{"formula": "Re–Au pair (neutral atoms, isolated)", "case": "different orbitals for different spins, lowest state found", "xc": "scalar-relativistic LDA", "remark": "unlike r2SCAN's", "net number of unpaired spins (2.2 Å apart)": 4}